Compound; System; Functional; Remark; Dopant segregation energy (mid-film reference, negative when segregation is favored) [eV per La]
freestanding (001)-oriented ZrO₂ thin film 6 cation layers thick, cut from the ferroelectric orthorhombic Pca2_1 phase; P along c, 1×2 supercell, 2 × (OH⁻ on the P+ face, H⁺ on the P− face), 1 La_Zr and 1 F_O per 53 Å² cell, dopants in the surface cation layer of the P+ face; r2SCAN on r2SCAN+rVV10 geometries; "the same calculation in r2SCAN+rVV10 missed its lab check; includes a rearrangement of a face with the dopants in the middle"; -1.263